formula  system  functional  remark  result
V_N + 2H defect close to the Al2SiO5/GaN(0001) interface  in the GaN, 1.5 Å away from interface 1 with Al2SiO5, gallium face (0001)  HSE06  one site in one model; a metastable level; the passivant doesn't stay bonded at the defect; the defect moves or rebonds away from this site; includes a wider rearrangement of the stack; an unsure charge correction; this method missed its lab check  thermodynamic charge-state transition energy (+5/+4) from the valence band top of GaN 2.00 eV
interstitial O near the interface of SiO2 on the polar faces of GaN  5.1 Å into the GaN from interface 2, the N face, (000-1), of GaN against SiO2, bonded to 4 Ga at charge +2, bonded to 3 Ga at charge -2  r2SCAN  one site in one model; a metastable level in HSE06; includes a wider rearrangement of the stack; the defect moves or rebonds away from this site; the same calculation in HSE06 missed its lab check  thermodynamic charge-state transition energy (+2/0) from the valence band top of GaN 1.06 eV
interface-adjacent O interstitial in the Al2O3/GaN(0001) heterostructure  depth 2.9 Å in a-Al2O3 from interface 2 (N-face GaN (000-1) against Al2O3), coordinated by 2 Al and 1 O at q = 0, by 4 Al at q = -2  HISS  one site in one model; a metastable level in HSE06; its depth differs with its charge; the same calculation in HSE06 missed its lab check  thermodynamic charge-state transition energy (0/-1) from the valence band top of GaN 1.65 eV; thermodynamic charge-state transition energy (-1/-2) from the valence band top of GaN 1.10 eV